First-principles data

formula	space group	method	electronic DOS in a window of about ±0.2 eV centered on the Fermi energy [states/eV per atom]	spin polarization around the Fermi energy [%]	G_VRH [GPa]	Young's modulus E in the Hill approximation [GPa]	single-crystal elastic constant C11 [GPa]	single-crystal elastic constant C12 [GPa]
FeTi2Si2	P4/mbm	DFT-PBEsol	0.613	-11.67	110.9	275.0	284.9	118.1